First-principles data

monoclinic CoSc5 in C2/m, monoclinic
functional: HSEsol
density of states within about 0.2 eV of the Fermi level: 0.881 states/eV per atom

rhombohedral GaInSSe2 in R3m, rhombohedral, two-dimensional (2D) nanosheet, 1L nanosheet
functional: r²SCAN+D3(BJ)
remark: doubtful
electron affinity: 4.02 eV

cubic Ba2CdO6Po in Fm-3m, cubic, As substitutional on Po, 1 of 4 replaced
functional: r²SCAN
lattice constant a: 8.469 Å
mean distance from the doped site to its 6 nearest neighbours: 1.856 Å
change in volume per atom: -2.451 %

tetragonal CaWO4 (calcium tungsten oxide) in I4_1/amd, tetragonal, (100) surface, 7.4 Å slab
functional: HISS
ionization energy: 9.36 eV

tetragonal FePd8 in I4/mmm, tetragonal
functional: r²SCAN+rVV10
magnetic moment: 0.70 μB per atom

PbVAsO6 in P312
functional: HSE06
calculated widest gap near the Fermi level: 1.460 eV
calculated gap between filled and empty levels: 1.460 eV

rhombohedral Ag2Co2Cu(11-20) slab in R3m, rhombohedral, 5.3 Å slab
functional: r²SCAN
magnetic moment: 0.77 μB per atom

Cr2Rh3Zn in P4/mmm, (110) surface, 4.2 Å film
functional: PBEsol
work function: 4.71 eV

Ag7AuSn in Imm2
functional: PBEsol+D3(BJ)
remark: doubtful: it includes the strain energy of another functional's geometry
energy of mixing from Au8Sn and Ag8Sn in the I4/mmm structure: -18.30 meV/atom

cubic Be3Te4Zn in P-43m, cubic
functional: PET-MAD-S 1.6 (machine-learned potential)
shear modulus (Hill average): 34.31 GPa
Young's modulus (Hill average): 84.65 GPa
elastic constant C11: 84.32 GPa
elastic constant C12: 37.33 GPa
elastic constant C44: 44.22 GPa
Poisson's ratio (Hill average): 0.234

hexagonal Ca5Ir3O3S9 in P-62m, hexagonal
functional: HSE06
calculated band gap: 0.00 eV

NaInTiF6 in P312, neutral F vacancy, 27-atom cell
functional: RS-DDH
remark: doubtful
calculated widest gap near the Fermi level: 3.171 eV